Computed values

## In₀.₈₇₅Al₀.₁₂₅P/Al₀.₈₇₅Ga₀.₁₂₅As, (001) orientation, at the in-plane lattice constant of GaP₀.₆₈₇₅Sb₀.₃₁₂₅
HSE06 + spin-orbit coupling results
conduction band step from In₀.₈₇₅Al₀.₁₂₅P to Al₀.₈₇₅Ga₀.₁₂₅As: 0.175 eV
valence band step from Al₀.₈₇₅Ga₀.₁₂₅As to In₀.₈₇₅Al₀.₁₂₅P: 0.065 eV
calculated E_g(In₀.₈₇₅Al₀.₁₂₅P): 1.717 eV
calculated E_g(Al₀.₈₇₅Ga₀.₁₂₅As): 1.957 eV